The etch step (*O)3SiF + SF4(g) → (*O)2SiF2 + *OSF3 (SF4 breaking the Si-O back bond) on amorphous SiO₂ slab terminated with OH at an areal density of 4.1 nm⁻² (site: Si, initial bonds: F 1.58 Å, O 1.60 Å, O 1.61 Å, O 1.63 Å, bond broken: 1.60 Å, cell area: 1.45 nm²) was studied in rev-vdW-DF2//r²SCAN+rVV10 (remark: not checked against measurements; one patch of a glass that a learned potential made; one site of one small amorphous model; the reference surface relaxed to a lower form; the surface is metastable, as it has a lower form), where its reaction energy at the most favourable site found (product relative to separated reactants) equals -1.59 eV.